Task: estimate the HSE06 hybrid DFT result for a Ge dangling bond (backed by two Si and one Ge) near the interface of SiO2 on relaxed Si0.75Ge0.25(001) (1.4 Å into the Si0.75Ge0.25 from interface 1, total charge +1, reaction: Ge-H + H on an anion → bare Ge + H2) (remark: one path at one site in one model; this method missed its lab check).
Answer: energy of the transition state relative to the neutral dangling bond alone, H2 in the gas and a hole at the valence edge of Si0.75Ge0.25 0.39 eV and energy of the final state relative to the neutral dangling bond alone, H2 in the gas and a hole at the valence edge of Si0.75Ge0.25 0.05 eV